Calculated properties

At the r2SCAN+rVV10 level, a substrate-free ZrO2 film 6 cation layers thick, cut parallel to the (100) plane of the antipolar Pbca crystal (clean surfaces, biaxial strain ε = +3%, indices of the 10.1 × 5.3 × 5.1 Å bulk cell) (remark: not checked against measurements; it may have no barrier to the lower form; only metastable) shows a surface energy γ (mean of both faces, relative to the equally strained crystal) of 1.92 J m⁻², an energy relative to the unstrained bulk monoclinic (P21/c) phase of 661.4 meV per cation, a ΔE above the lowest-energy configuration found for the same film of 57 meV per cation and a magnitude of the vacuum-level step across the film of 0.00 eV.

According to one-shot HSE06 on r2SCAN+rVV10 orbitals and geometries, a freestanding HfO2 membrane with (001) faces and 6 cation layers, derived from the polar oIII polymorph (Pca2_1) (polar along c, each face carrying 2 H2O per 26 Å² cell, with 1 H⁺ fewer on the positive face and 1 more on the negative face) (remark: not checked against measurements) has a surface energy γ (mean of both faces, relative to the crystal and free H2O at 0 K) of -0.10 J m⁻², a relative energy ΔE taking the bulk m-phase (P21/c) and isolated H2O at 0 K as zero of 45.7 meV per cation and a bulk energy of the parent phase with respect to monoclinic P21/c bulk of 71.9 meV per cation.

According to one-shot HSE06 on r2SCAN+rVV10 orbitals and geometries, the 6-cation-layer α-Al2O3(11-20) slab (corundum, R-3c) in vacuum (indexed with a = 4.8 Å, b = 4.8 Å, c = 13.0 Å, 1 × (O → 2 F) per 36 Å² surface cell on each side) (remark: not checked against measurements) has a surface energy γ (mean of both faces, relative to the crystal and free HF and H2O at 0 K) of 0.76 J m⁻², an energy relative to the bulk α (corundum, R-3c) phase and free HF and H2O at 0 K of 140.1 meV per cation, a reaction energy relative to the bare film per O replaced by 2 F, consuming HF and releasing H2O (negative if favorable) of -3.036 eV and an IP − IP_bare (each from the bulk valence band edge and averaged over both faces) of -0.23 eV.

According to r2SCAN+rVV10, a freestanding Hf0.5Zr0.5O2 membrane with (100) faces and 6 cation layers, derived from the monoclinic P21/c polymorph (layered Hf/Zr ordering, 3 adsorbed H2O per face, 27 Å² surface cell) (remark: this method missed its lab check) has a surface energy γ (mean of both faces, relative to the crystal and free H2O at 0 K) of -0.47 J m⁻² and an E_ads per H2O on the clean slab (negative if exothermic) of -1.446 eV.

At the LDA on r2SCAN+rVV10 geometries level, a free-standing (10-11) film of 8 cation layers cut from hexagonal (P-3m1) La2O3 (indexed on a 3.9 × 3.9 × 6.1 Å cell, bare) (remark: not checked against measurements) shows a surface energy γ (mean of both faces) of 1.32 J m⁻², an energy relative to the bulk hexagonal (P-3m1) phase of 281.5 meV per cation and a magnitude of the vacuum-level step across the film of 0.01 eV.